We ran r2SCAN meta-GGA on ordered CaAu2Sn0.5Ge1.5 (space group P-4m2, No. 115) and found that its resistivity times mean free path along worst axis is 16.7 ×10⁻¹⁶ Ω m². We ran r²SCAN+rVV10 on In2 S1 Se3 Zn1 (space group P1, No. 1) and found that its elastic constant (C45) is 0.1 GPa, its elastic constant (C46) is 0.0 GPa and its elastic constant (C56) is 0.0 GPa. When the Ba-Mg-Zn compound Ba3Mg9Zn2 (space group Immm, No. 71) is calculated with r2SCAN meta-GGA, the permittivity at 633 nm (ε1) is -11 and the permittivity at 633 nm (ε2) is 13. We ran r2SCAN meta-GGA on the Mössbauer signal from 121Sb nuclei in magnesium tantalum iridium antimonide (MgTa2Ir3Sb3) (space group Cc, No. 9) and found that its mean isomer shift against InSb is 2.87 mm/s.